Calculated properties

sulphur [Cmcm] (under an applied pressure of 8 GPa) was studied in HSE06+D3 (remark: without LO-TO splitting), where its highest optical phonon frequency at Γ equals 794 cm⁻¹. As measured, S (orthorhombic (rhombic), Fddd) at ambient pressure has a highest zone-centre phonon of 473 cm⁻¹ (polycrystal, 300 K, Raman-active Ag internal mode, Raman scattering).